Computed values

amorphous Ga-Zn oxide (Ga:Zn = 1:2), Zn atom (bonded to 4 O; 3.29 Å from the defect) at an O vacancy (charge 0; the missing O was bonded to 4 Zn; nearest metals Zn at 1.5 Å, Zn at 1.6 Å, Zn at 1.9 Å, Zn at 2.2 Å and Zn at 3.1 Å) by LAK on r²SCAN geometries (remark: such values missed their lab check; a learned potential made the glass; the sign means little, as η is near 1) => ⁶⁷Zn C_Q 25.6 MHz